compound; symmetry; system; method; minimum optical phonon frequency ω_min at the Γ point (imaginary modes negative) [cm^-1]
chalcopyrite ZnGeAs2; I-42d; +2.4% biaxial strain in the (001) plane; DFT (r2SCAN); 75.53